Q: What does DFT (PBEsol) give for quaternary Heusler CrFeCoGa (F-43m) (remark: doubtful; without LO-TO splitting)?
A: The highest phonon wavenumber at q = 0 (without LO–TO splitting) is 295 1/cm.

Q: What does DFT (r2SCAN) give for Ag2Pt5Cu (I4/mmm)?
A: The calculated density is 17.05 g/cm³, the mean nearest-neighbour (NN) spacing is 2.766 angstrom, the a-axis lattice constant is 5.532 angstrom, the unit cell dimension c is 7.989 angstrom and the mean distance between the silver site and the 12 closest atoms is 2.785 angstrom.

Q: What does DFT (PBEsol) give for AgScS$_{2}$ (No. 5)?
A: The formation energy per atom is -1.27 eV atom⁻¹.

Task: estimate the EV93 result for AgCr2BiCl8 (I422) (remark: not the ground state).
Answer: electron band mass 1.28 m₀

Task: estimate the DFT (PBEsol) result for Rb$_{2}$Cs$_{2}$OAt$_{2}$ (No. 139) (remark: doubtful).
Answer: direction-averaged optical dielectric constant 3.373 and n$_{avg}$ (long-wavelength limit, mean over directions) 1.837

Q: What does DFT (r2SCAN) give for ordered ScAs$_{0.25}$Sb$_{0.75}$ (No. 65)?
A: The lowest zone-center optical phonon frequency (negative if imaginary) is 80.10 1/cm.

Q: What does PBEsol+D3 give for LaFClI (No. 160) (-0.75% biaxial strain in the (0001) plane)?
A: The atomic volume is 25.7 A^3/atom.

Task: estimate the PET-OMAD-S+D3(BJ) (machine-learned potential) result for GaHg$_{2}$CuTe$_{3}$S (No. 8) (+1.2% biaxial strain in the (001) plane).
Answer: lowest zone-center optical phonon frequency (negative if imaginary) 28.47 1/cm